DFT results

[rev-vdW-DF2] Br atom transfer from adsorbed TiBr₄ to the Si-terminated C54-TiSi₂(111) surface, leaving TiBr₃* (remark: this method missed its lab check): E_TS − E_IS, with the adsorbed reactant as initial state = 0.22 eV, apparent activation barrier, referenced to the gas-phase reactant = -0.77 eV
[rev-vdW-DF2] reaction C2* → 2 C* on Si-terminated MnP-type RhSi(011) (axes b < a < c) (remark: this method missed its lab check; the surface itself rearranges): E_TS − E_IS, with the adsorbed reactant as initial state = 2.64 eV
[RPBE//rev-vdW-DF2] the reaction CH3CHCH2* → CH3CCH2* + H* on Cu(111) (remark: the reactant is unbound in this method, so this means little): E_TS − E_IS, with the adsorbed reactant as initial state = 1.44 eV
[RPBE//rev-vdW-DF2] elementary step Mo(NH₃)F₅* → Mo(NH₂)F₅* + H* on β-Mo₂N(001) (Mo/N termination): E_TS − E_IS, with the adsorbed reactant as initial state = 1.51 eV
[rev-vdW-DF2] CH₃C(C)CH₃* → CH₃C(C)CH₂* + H* on the Si-terminated Mo₅Si₃(110) surface (remark: this method missed its lab check): E_TS − E_IS, with the adsorbed reactant as initial state = 1.03 eV
[r²SCAN+rVV10//rev-vdW-DF2] CH₃NH* → CH₃N* + H* on the Si-terminated NiSi₂(111) surface (remark: the same calculation in rev-vdW-DF2 missed its lab check): E_TS − E_IS, with the adsorbed reactant as initial state = 1.78 eV
[r²SCAN+rVV10//rev-vdW-DF2] the reaction Al(C2H5)2F* → Al(C2H5)2* + F* on Al-terminated γ-TiAl(110) (remark: the same calculation in rev-vdW-DF2 missed its lab check; the slab's lower magnetic state isn't used; a reactant or product has no intact minimum): E_TS − E_IS, with the adsorbed reactant as initial state = 0.60 eV, apparent activation barrier, referenced to the gas-phase reactant = -1.26 eV
[r²SCAN+rVV10//rev-vdW-DF2] PF(a) → F(a) + P(a) dissociation step on the Si-terminated (112) facet of tetragonal MoSi₂ (remark: the same calculation in rev-vdW-DF2 missed its lab check): E_TS − E_IS, with the adsorbed reactant as initial state = 0.48 eV
[r²SCAN+rVV10//rev-vdW-DF2] CHCCH* fragmentation step giving CHC* + CH* on an W(110) slab (remark: the same calculation in rev-vdW-DF2 missed its lab check): E_TS − E_IS, with the adsorbed reactant as initial state = 0.36 eV
[r²SCAN+rVV10//rev-vdW-DF2] the reaction AlH(CH3)F* → AlHF* + CH3* on Al/Rh-terminated RhAl(110) (remark: the same calculation in rev-vdW-DF2 missed its lab check): E_TS − E_IS, with the adsorbed reactant as initial state = 0.73 eV, apparent activation barrier, referenced to the gas-phase reactant = -2.37 eV
[r²SCAN+rVV10//rev-vdW-DF2] reaction IrCl(CO)* → IrCl* + CO* on Si-terminated IrSi(011) (axes b < a < c) (remark: the same calculation in rev-vdW-DF2 missed its lab check): E_TS − E_IS, with the adsorbed reactant as initial state = 1.13 eV
[r²SCAN+rVV10//rev-vdW-DF2] Al(C₂H₅)Cl₂(ads) → AlCl₂(ads) + C₂H₅(ads) on mixed-terminated (Al/Co) CoAl(110) (remark: the same calculation in rev-vdW-DF2 missed its lab check; the slab's lower magnetic state isn't used): E_TS − E_IS, with the adsorbed reactant as initial state = 0.21 eV, apparent activation barrier, referenced to the gas-phase reactant = -1.78 eV
[optB88-vdW//rev-vdW-DF2] Ru(PF₂)₂(PF₃)₂* fragmentation step giving Ru(PF₂)(PF₃)₂* + PF₂* on an Ru(0001) slab (remark: the same calculation in rev-vdW-DF2 missed its lab check): E_TS − E_IS, with the adsorbed reactant as initial state = 0.24 eV
[RPBE//rev-vdW-DF2] reaction Rh(acac)3* → Rh(CH3C(O)CHC(CH2)O)(acac)2* + H* on Rh(111) precovered with 5.1 O per nm², 1.57 nm² cell, acac: acetylacetonate (remark: the reactant is unbound in this method, so this means little): E_TS − E_IS, with the adsorbed reactant as initial state = 0.47 eV
[optB88-vdW//rev-vdW-DF2] the reaction CH3CHC* → CH2CHC* + H* on Si-terminated PtSi(011) (axes b < a < c) (remark: the same calculation in rev-vdW-DF2 missed its lab check; the surface itself rearranges): E_TS − E_IS, with the adsorbed reactant as initial state = 0.97 eV
[optB88-vdW//rev-vdW-DF2] CHNC(CH₃)NC* fragmentation step giving CH₃CNCH* + CN* on an Ir(111) slab (remark: the same calculation in rev-vdW-DF2 missed its lab check): E_TS − E_IS, with the adsorbed reactant as initial state = 1.59 eV
[rev-vdW-DF2] the reaction SiCl* → Cl* + Si* on Si-terminated NbSi2(10-12) (remark: this method missed its lab check): E_TS − E_IS, with the adsorbed reactant as initial state = 0.69 eV
[r²SCAN+rVV10//rev-vdW-DF2] the reaction AlH(CH3)2I* → AlH(CH3)2* + I* on Al-terminated Al3Ti(110) (remark: the same calculation in rev-vdW-DF2 missed its lab check; a bond is so stretched that an adsorbate may be little more than its pieces; the path may not begin at the reactant's pose): E_TS − E_IS, with the adsorbed reactant as initial state = 0.09 eV
[rev-vdW-DF2] reaction Zn(iPr-amd)* → Zn* + iPr-amd* on Co(0001), iPr-amd: N,N'-diisopropylacetamidinate (remark: this method missed its lab check): E_TS − E_IS, with the adsorbed reactant as initial state = 0.37 eV
[r²SCAN+rVV10//rev-vdW-DF2] reaction RuO4* → RuO3* + O* on Al-terminated RuAl(100) precovered with 4.7 C2H5 per nm², A = 1.07 nm² (remark: the same calculation in rev-vdW-DF2 missed its lab check on clean surfaces' barriers; the layer rearranges into a higher form than its reference, and a lower one may exist; only an estimate, as no saddle converged): E_TS − E_IS, with the adsorbed reactant as initial state = 0.30 eV, apparent activation barrier, referenced to the gas-phase reactant = -6.63 eV, TS energy shift, covered minus clean surface, gas-referenced = 0.88 eV
[RPBE//rev-vdW-DF2] decomposition of surface-bound CH₃CHCHCH₂ to surface-bound CH₂CHCHCH₂ and hydrogen adatom on Mo(110): E_TS − E_IS, with the adsorbed reactant as initial state = 0.34 eV
[r²SCAN+rVV10//rev-vdW-DF2] reaction Al(N(CH3)2)(Cp)* → Al(N(CH3)2)* + (Cp)* on Al-terminated Al3Ta(110) (remark: the same calculation in rev-vdW-DF2 missed its lab check): E_TS − E_IS, with the adsorbed reactant as initial state = 1.49 eV
[r²SCAN+rVV10//rev-vdW-DF2] dissociation of adsorbed TaNF₃ into adsorbed TaF₃ and adsorbed N on the N-terminated (101̄1) surface of ε-TaN (remark: the same calculation in rev-vdW-DF2 missed its lab check): E_TS − E_IS, with the adsorbed reactant as initial state = 4.24 eV
[r²SCAN+rVV10//rev-vdW-DF2] reaction W(CH₃NCH₂)* → W* + CH₃NCH₂* on Si-terminated tetragonal WSi₂(112) (remark: the same calculation in rev-vdW-DF2 missed its lab check; an earlier saddle may be higher): E_TS − E_IS, with the adsorbed reactant as initial state = 1.65 eV